Computed values

At the r²SCAN level, Zn2MgSeTe2 [Immm, no. 71] shows a calculated band gap of 0.0 eV.

At the SCAN level, Sn2Ni2Au7Sb [P-3m1, no. 164] (pressurized to 12 GPa) shows a calculated band gap of 0.0 eV.

At the GW (G0W0 from PBEsol) level, KScIn2Br6 [R3] shows a calculated band gap of 4.4 eV.

According to optPBE-vdW, Au2Mn [C2/m, no. 12] has a calculated band gap of 0.0 eV.

According to optB88-vdW, C6H6BIO2 [P-1, no. 2] has a calculated band gap of 3.3 eV.

At the r²SCAN level, Ni7Ta [Fm-3m, no. 225] (uniaxial strain ε = -3% along [110]) shows a calculated band gap of 0.0 eV.

According to WC, HfNbCSn [P-3m1] has a calculated band gap of 0.0 eV.

According to PBEsol, Ba2TiSnO6 [P4/mmm] (+5.4% shear strain between [001] and [110]) has a calculated band gap of 2.4 eV.

According to HSE06, MoLi6O6 [R-3, no. 148] has a calculated band gap of 4.2 eV.

According to HSE06, Ti6Co5 [Immm, no. 71] has a calculated band gap of 0.0 eV.

According to HSE06, AuAgO2 [R-3m] has a calculated band gap of 0.0 eV.

According to HSE06, Pb2Al6Mn [P-62m, no. 189] has a calculated band gap of 0.0 eV.

At the PBEsol level, Ni7Mn [I4/mmm, no. 139] shows a calculated band gap of 0.0 eV.

Experiment gives IrO2 (rutile, P42/mnm) at ambient pressure a band gap of 0 eV (metallic, no gap). According to PBEsol, pyrite-type iridium oxide (pressurized to 20 GPa) has a calculated band gap of 0.0 eV.

At the HISS level, Pt4NiAl2Ru3 [Amm2] (on the lattice of Pt4NiAl2Co3) shows a calculated band gap of 0.0 eV.

At the LDA level, C7H5Cl2NO2 [P-1, no. 2] shows a calculated band gap of 2.6 eV.

According to HSEsol+SOC, TaZrMg2N4 [P2/m, no. 10] has a calculated band gap of 0.0 eV.

According to HSE06, HgAg2SiS3Te [Cm, no. 8] (+1% biaxial strain parallel to (010)) has a calculated band gap of 1.1 eV.

At the HISS level, CuPdHf [I4mm, no. 107] shows a calculated band gap of 0.0 eV.

At the AM05 level, AgNaI6 [P-1, no. 2] (+1.5% biaxial strain parallel to (001), zero out-of-plane strain) (remark: doubtful: it relaxed to a cell whose proportions differ from the given one's by over 8%) shows a calculated band gap of 0.3 eV.

According to optB88-vdW, BiSb3As4Se4 [Cm, no. 8] has a calculated band gap of 0.0 eV.

According to HSE06, VNbTi2O8F2 [Cm, no. 8] (lattice parameters set to Zr2NbVO8F2 values) has a calculated band gap of 3.9 eV.

At the HSE06 level, GeSnC [Fdd2, no. 43] shows a calculated band gap of 0.0 eV.

At the LDA level, RhCoZrMg [P-42m, no. 111] shows a calculated band gap of 0.0 eV.